3C-silicon carbide, substitutional Mn on the Si site (Mn_{Si}), 3C polytype, charge -1, spin 2, about Cs symmetry, nucleus: C with 3 Si at 1.83 to 1.86 Å and 1 Mn at 2.01 Å, 2.01 Å from the atom with the most spin | DD-PBE0 on HSE06 geometries | ¹³C Fermi contact term a -9.91 MHz | dipolar part of the ¹³C hyperfine interaction, (A∥ − A_iso)/2 -1.35 MHz | Voronoi spin population of the atom -0.023 electrons
diamond (carbon), Cr substitutional (Cr_{C}), charge 0, spin 1, about Td symmetry, nucleus: C with 4 C at 1.54 Å, 3.56 Å from the atom with the most spin, mean of 6 alike | PBEsol on HSE06 geometries | ¹³C Fermi contact term a 0.04 MHz | dipolar part of the ¹³C hyperfine interaction, (A∥ − A_iso)/2 0.47 MHz | Voronoi spin population of the atom 0.000 electrons
boron nitride [F4̄3m], B-site vacancy next to substitutional C on the B site (V_{B}–C_{B}), charge -1, spin 1/2, about Cs symmetry, nucleus: C with 4 N at 1.40 to 1.55 Å, part of the defect, 4.05 Å from the atom with the most spin | r2SCAN on HSE06 geometries (remark: in a test radical the isotropic part was over 25% off the all-electron value) | ¹³C Fermi contact term a 0.64 MHz | dipolar part of the ¹³C hyperfine interaction, (A∥ − A_iso)/2 0.39 MHz